crystal	system	theory	remark	core-level Al 2p3/2 binding energy (from the vacuum level of the adsorbate-free surface, calibrated to one measured line) [eV]
amorphous Al$_{2}$O$_{3}$ surface with F at an areal density of 7.2 atoms/nm²	surface Al atom (bonded to F and 2 O, and to F of the adsorbate; 1.0 Å below the adsorbate-free surface's top heavy atom) beside intact adsorbed WF6, θ = 0.90 nm⁻²	HSE06 ΔSCF on r2SCAN+rVV10 geometries	its lab check passed, but had no case like this; one small patch, and a learned potential made the glass; the surface is metastable, as it has a lower form; its calibration, in a metal, may not carry over; a bond of the surface opens	81.32